| compound | symmetry | system | functional | remark | result |
|---|---|---|---|---|---|
| (100)-oriented tetragonal Mn₂Fe₅Al surface | I4/mmm | 5.8 Å thick film | HSE06 hybrid DFT | doubtful | work function 4.6 eV |
| Sc6As3SeS2 | C2/m | neutral Sc-on-As antisite (site 2 of 2), 36-atom cell, from the pure elements | PET-OMAD-S (machine-learned potential) | - | defect formation energy 5.3 eV |
| tetragonal Hf₂RuSi₂ | P4/mbm | - | DFT (PBEsol) | without LO-TO splitting | top optical phonon 467 cm-1 |
| orthorhombic ScCoP | Pnma | - | vdW-DF-cx | doubtful: it includes the strain energy of another functional's geometry | energy of formation -1.2 eV/atom |